According to HSE06 ΔSCF on r²SCAN+rVV10 geometries, a surface O atom (bonded to H and Si, and to Zr of the adsorbate; 0.3 Å below the adsorbate-free surface's top heavy atom) beside intact adsorbed ZrCl4 on dehydrated amorphous SiO₂ with strained, exposed Si sites and 1.4 free OH/nm² (coverage 0.69 per nm²) (remark: its lab check passed, but had no case like this; one small patch, and a learned potential made the glass; the surface is metastable, as it has a lower form; at best metastable, as a reacted form is lower) has a core-level O 1s binding energy (from the vacuum level of the adsorbate-free surface, calibrated to one measured line) of 539.48 eV and a core-level O 1s binding-energy shift (relative to the substrate's own line) of 1.32 eV.